DFT results

Compound	Case	Method	Remark	Three-dimensional diffusion barrier [eV]
anatase TiO2	interstitial F (F_i) diffusion, singly negative	CCSD(T) embedded in RPA+	this method missed its lab check	0.17
bixbyite Y2O3	diffusion of the N_O-V_O complex, singly positive	RPA+ on r²SCAN's orbitals	this method missed its lab check	1.59